Calculations on Al(N(CH3)2)2(CH3O) adsorbed on Al-terminated D023-ZrAl3(110) with rev-vdW-DF2 (remark: this method missed its lab check) yield an adsorption energy (negative if bound) of -3.44 eV and a formation energy (against Al(s), CH4(g), NH3(g), H2O(g) and H2(g)) of 0.31 eV.
With PBEsol on HSE06 geometries, we obtain for the Mg–N complex (Mg_Ti–N_O) in anatase O2Ti (charge 0, spin 1/2, about Cs symmetry, nucleus: Ti with 5 O at 1.77 to 2.06 Å and 1 N at 2.02 Å, 2.02 Å from the atom with the most spin) an isotropic ⁴⁷Ti hyperfine coupling a of 3.55 MHz, an axial ⁴⁷Ti hyperfine coupling b (A∥ = a + 2b) of 0.53 MHz and a net spin on the atom (in its Voronoi cell) of 0.015 electrons.
With DD-RSH-CAM, we obtain for a N interstitial (N_i) in AlGaSb2 (space group P-4m2, No. 115) (an ordered alloy) a distance from the N atom to its nearest neighbour, Al (charge +1) of 1.82 Å, a distance from the N atom to its nearest neighbour, Al (charge 0) of 1.81 Å and a distance from the N atom to its nearest neighbour, Al (charge -1) of 1.80 Å.
Calculations on Ga on Si's site next to Sn on Si's site in diamond cubic Si (space group Fd-3m) (in its lowest form at each charge) with r2SCAN (remark: the pair may not be bound) yield a relaxation volume (charge -1, Fermi level at the valence band top) of 14.1 Å³, a relaxation volume (charge -1, Fermi level at the conduction band bottom) of 16.9 Å³, a slope of the formation energy with tensile biaxial strain in the (001) plane (charge -1, Fermi level at the valence band top) of -108 meV/%, a slope of the formation energy with tensile strain under uniaxial stress along [110] (charge -1, Fermi level at the valence band top, minimum over orientations) of -52 meV/% and a slope of the formation energy with tensile strain under uniaxial stress along [110] (charge -1, Fermi level at the valence band top, maximum over orientations) of -49 meV/%.
Calculations on atomic I adsorbed on Ni/Si-terminated NiSi(111) precovered with 13.0 O per nm² (1.16 nm² cell) with RPBE//rev-vdW-DF2 (remark: the same calculation in rev-vdW-DF2 missed its lab check on clean surfaces; the surface itself rearranges; the layer rearranges into a lower form than its reference; may include a further rebuilding of the surface) yield an adsorption energy (negative if bound) of -0.75 eV and a change in adsorption energy from the clean surface (positive if weaker) of 1.58 eV.
With LDA on r2SCAN+rVV10 geometries, we obtain for a slab model of the tetragonal HfO2 (101) surface (P42/nmc, free-standing, 8 cation layers) (indexed on a 3.6 × 3.6 × 5.2 Å cell, with 4 H2O taken up on each face per 45 Å² cell) (remark: not checked against measurements; it may have no barrier to the lower form; sensitive to the arrangement of H; only metastable) a magnitude of the difference between its faces' vacuum levels of 0.00 eV.
With HSE06 on r2SCAN geometries, we obtain for an O atom (bonded to 2 Ga and 1 Zn at 1.85 to 2.02 Å) in Ga-Zn-O in the amorphous phase (Ga:Zn at. ratio 2:1) (defect-free, quenched sample 4) (remark: such values missed their lab check; a learned potential made the glass) a quadrupole coupling C_Q of ¹⁷O of 4.92 MHz.
With transition-state theory on HSE06//r2SCAN+rVV10 with r2SCAN+rVV10's prefactor, we obtain for a single Pt adatom on monolayer h-BN under 1.5% of biaxial tension (remark: the same calculation in r2SCAN+rVV10 missed its lab check on barriers) a rate per path of hopping in the easiest direction (25 °C) of 1.7 s⁻¹, a rate per path of hopping in the easiest direction (100 °C) of 440 s⁻¹, a rate per path of hopping in the easiest direction (250 °C) of 250000 s⁻¹ and a rate per path of hopping in the easiest direction (400 °C) of 8.3e+06 s⁻¹.
With r2SCAN+rVV10, we obtain for a gain peak (mostly the bend of NH bonded to two Si; the higher in wavenumber of 2 such) in the infrared difference spectrum (after less before, reacting groups only, field normal to the surface, 20 cm-1 line width) of the step N-H* + SiHCl3 → N-SiHCl2* + HCl on β-phase Si3N4 (0001) surface with areal densities of 6.0 NH2/nm² and 6.0 NH/nm² (1.5 nm² cell) (remark: such values missed their lab check in r2SCAN+rVV10; the product may have lower forms) a harmonic wavenumber of 1236 cm-1.
Calculations on the reaction Sn(NMe2)4 → Sn(NMe2)3* + NMe2* (dissociative adsorption) on bare (10-10) surface of wurtzite ZnO (1.34 nm² cell) with rev-vdW-DF2//r2SCAN+rVV10 (remark: r2SCAN+rVV10 missed its lab check on barriers; a lower path may exist; crowded by its periodic images; the saddle may be that of another motion) yield an activation barrier (from the adsorbed state) of 1.40 eV and a transition-state energy (relative to the separated reactants) of -1.64 eV.
With PBEsol on rescaled r2SCAN geometries, we obtain for a freestanding 1.56-nm-diameter nanowire oriented along the [2-1-10] direction of NTa (space group P-6m2, No. 187) (52 atoms per repeat, as Ta26N26, 300 K, current along the wire) (remark: not checked against measurements) a ballistic conductance (Fermi level shifted by -0.2 eV) of 10.5 G₀, a ballistic conductance (Fermi level shifted by -0.1 eV) of 11.8 G₀, a ballistic conductance (Fermi level shifted by +0.1 eV) of 11.4 G₀ and a ballistic conductance (Fermi level shifted by +0.2 eV) of 11.2 G₀.
Calculations on an ordered monolayer of the carboxylic acid C12H24O2 (R-COOH → RCOO* + ½ H2, R = undecyl) on pristine (110) face of NiAl (3.46 molecules per nm², 2 per cell) with rev-vdW-DF2 yield a number of gauche bonds in the tails of 0 per cell, a mean number of bonds to the surface of 2 per molecule and a mean bond length from the molecule's O to the surface's Al of 1.90 Å.
With r2SCAN+rVV10, we obtain for the etch step (*Ge)GeH2F + HF(g) + H2O(g) → *GeH + GeH2F2(g) + H2O(g) (HF breaking the last Ge-Ge back bond, with H2O as the proton's relay) on hydrogen-terminated germanium (111) with one Ge-H bond per top-layer atom (1.25 nm² cell) (remark: the saddle covers only part of the step) a change in the cell's outward dipole (at the transition state, from the surface before the step) of 0.13 e Å, a Hirshfeld charge of the reacting F atom (at the transition state) of -0.17 e and a Hirshfeld charge of the reacting O atom (at the transition state) of -0.08 e.
Calculations on the ligand transfer F* + Sn(acac)2 → acac* + SnF(acac), which hands acac to the added Zr atom (originally bonded to 6 F) on β-ZrF4(100) with one added ZrF4 unit (1.54 nm² cell) with r2SCAN+rVV10 (remark: crowded by its periodic images) yield a zero-point correction to the adsorption energy before reaction of 0 eV.
Calculations on rocksalt-structured GaN with 8.33% of its cation sites taken by Li and 16.7% by Zr (stress-free, one quasi-random Ga36Zr8Li4N48 cell) with HSE06 on r2SCAN+rVV10 geometries (remark: not checked against measurements) yield a highest filled level relative to the wurtzite phase's (aligned at the anions) of -0.53 eV and a lowest empty level relative to the wurtzite phase's (aligned at the anions) of -0.16 eV.
With harmonic transition-state theory on RPBE//rev-vdW-DF2, we obtain for the reaction TiCp2* → Ti(Cp)* + (Cp)* on Si-terminated C49-TiSi2(021) (axes a < c < b) a log10 of the backward rate constant in s⁻¹ (300 °C, per site at unit coverages) of 2.2.